isolated Co adatom on Ru(0001) under 3% biaxial tensile strain by r2SCAN+rVV10 → d(ad–Ru), shortest, most stable site 2.40 Å, elevation above the unadsorbed surface's outermost atom at the energetically lowest site 1.68 Å, net Bader charge at the lowest-energy adsorption site 0.18 e, abs(m_s) of the adatom from Hirshfeld partitioning, lowest-energy adsorption site 2.29 μB, energy of the hcp hollow relative to the fcc hollow -0.205 eV